Calculated properties

[SevenNet-l3i5 (machine-learned potential)] Pb2SnTe4Zn in No. 10: lowest ω_opt(Γ) (< 0 if imaginary) = -46.63 1/cm
[SevenNet-0 (machine-learned potential)] N4TaV2Zr in No. 10: lowest ω_opt(Γ) (< 0 if imaginary) = -164.3 1/cm